Simulation summary

formula	symmetry	system	method	phonon frequency below which 50% of the heat is carried for a grain size of 100 nm [cm⁻¹]	phonon frequency below which 90% of the heat is carried for a grain size of 100 nm [cm⁻¹]
MgSn2O5	Cmcm	at 300 K	DFT (r2SCAN)	89	274